Crystal & Space group & Case & Method & Result \\
\hline
ZnCdMgTe$_3$ & #186 & - & PET-OMAD-S (machine-learned potential) & elastic stiffness c44 12.51 GPa; ν$_H$ 0.337; longitudinal wave speed c$_L$ in a polycrystal 3.420 km/s; polycrystalline transverse sound velocity 1.696 km/s; Debye temperature from elastic constants 178.8 K \\
dizirconium silicide (Zr$_2$Si) & #140 & (101) surface plane, 4.1 Å film & GGA-PBEsol & average nearest-neighbor distance ⟨d$_{NN}$⟩ 2.679 Å; film thickness (nucleus to nucleus) 2.582 Å; shortest interatomic contact 2.561 Å \\
Ti$_2$CN & #123 & (110) surface plane, 4.2 Å film & GGA-PBEsol & calculated E$_{gap}$ 0.00 eV \\
AlGa$_3$O$_6$ & #8 & neutral $\mathrm{V_{Ga}}$ (site 3 of 3), 30-atom cell & revPBE+D3(BJ) & total spin moment per cell 3 μ_B; maximum spin magnetic moment on a single atom 0.429 μ_B \\